compound, space group, functional, result
Hf4MoZn3, P4/mmm, r²SCAN, interband ε2 (0.5 eV) 64; interband ε2 (0.75 eV) 36; interband ε2 (1 eV) 23; interband ε2 (1.25 eV) 28; interband ε2 (1.5 eV) 22; interband ε2 (2 eV) 21
LaRhPt4, Cmmm, r²SCAN, interband ε2 (0.5 eV) 95; interband ε2 (0.75 eV) 56; interband ε2 (1 eV) 55; interband ε2 (1.25 eV) 41; interband ε2 (1.5 eV) 32; interband ε2 (2 eV) 23
PbFe(BO3)2, R-3, r²SCAN+U, interband ε2 (3 eV) 2.9; interband ε2 (5 eV) 2.4
Hf4AuGaC2, P-6m2, r²SCAN, interband ε2 (0.5 eV) 30; interband ε2 (0.75 eV) 36; interband ε2 (1 eV) 32; interband ε2 (1.25 eV) 21; interband ε2 (1.5 eV) 21; interband ε2 (2 eV) 13
Gd3N2S, P-3m1, r²SCAN, interband ε2 (3 eV) 4.2; interband ε2 (5 eV) 5.5
Ni2GaSi, P4/mmm, r²SCAN, interband ε2 (3 eV) 11; interband ε2 (5 eV) 9.7
Au6ZnSn, C2/m, r²SCAN, interband ε2 (0.5 eV) 87; interband ε2 (0.75 eV) 65; interband ε2 (1 eV) 38; interband ε2 (1.25 eV) 26; interband ε2 (1.5 eV) 18; interband ε2 (2 eV) 12
Ca2CuAl2, Immm, r²SCAN, interband ε2 (3 eV) 6.0; interband ε2 (5 eV) 5.3
Mg14ZnBi, Amm2, r²SCAN, interband ε2 (3 eV) 4.0; interband ε2 (5 eV) 0.90
Y2Rh5B4, Fmmm, r²SCAN, interband ε2 (3 eV) 9.8; interband ε2 (5 eV) 8.6
Rb2Sc2Bi2S, I4/mmm, r²SCAN+rVV10, interband ε2 (3 eV) 7.8; interband ε2 (5 eV) 4.8
ZrAlSi, Cmcm, r²SCAN, interband ε2 (3 eV) 18; interband ε2 (5 eV) 13
V3Mo3B4, Amm2, r²SCAN, interband ε2 (0.5 eV) 64; interband ε2 (0.75 eV) 49; interband ε2 (1 eV) 44; interband ε2 (1.25 eV) 41; interband ε2 (1.5 eV) 31; interband ε2 (2 eV) 28
LaMnCoC2, I-4m2, r²SCAN, interband ε2 (3 eV) 11; interband ε2 (5 eV) 9.4
Hf2Be17, P6_3/mmc, r²SCAN, interband ε2 (0.5 eV) 39; interband ε2 (0.75 eV) 35; interband ε2 (1 eV) 31; interband ε2 (1.25 eV) 25; interband ε2 (1.5 eV) 23; interband ε2 (2 eV) 19
Mg7Ni2In2, Immm, r²SCAN, interband ε2 (0.5 eV) 72; interband ε2 (0.75 eV) 44; interband ε2 (1 eV) 29; interband ε2 (1.25 eV) 24; interband ε2 (1.5 eV) 24; interband ε2 (2 eV) 30
Zr4CuZn, P4/mmm, r²SCAN, interband ε2 (3 eV) 14; interband ε2 (5 eV) 9.1
Ni8Ga2P, Immm, r²SCAN, interband ε2 (3 eV) 9.2; interband ε2 (5 eV) 7.4
TmCoGe2, Cmcm, r²SCAN, interband ε2 (0.5 eV) 41; interband ε2 (0.75 eV) 28; interband ε2 (1 eV) 19; interband ε2 (1.25 eV) 16; interband ε2 (1.5 eV) 16; interband ε2 (2 eV) 11
La3Pt8Al, R3m, r²SCAN, interband ε2 (3 eV) 16; interband ε2 (5 eV) 9.0
SrAu9Bi2, R-3m, r²SCAN, interband ε2 (0.5 eV) 73; interband ε2 (0.75 eV) 50; interband ε2 (1 eV) 43; interband ε2 (1.25 eV) 27; interband ε2 (1.5 eV) 24; interband ε2 (2 eV) 20
Pt9InSb2, P4/mmm, r²SCAN, interband ε2 (3 eV) 22; interband ε2 (5 eV) 8.5
Ni2Ru2Ir, P2_1/m, r²SCAN, interband ε2 (0.5 eV) 174; interband ε2 (0.75 eV) 111; interband ε2 (1 eV) 85; interband ε2 (1.25 eV) 68; interband ε2 (1.5 eV) 58; interband ε2 (2 eV) 43
Hf2MnRh, P4/mmm, r²SCAN, interband ε2 (0.5 eV) 25; interband ε2 (0.75 eV) 25; interband ε2 (1 eV) 25; interband ε2 (1.25 eV) 21; interband ε2 (1.5 eV) 24; interband ε2 (2 eV) 22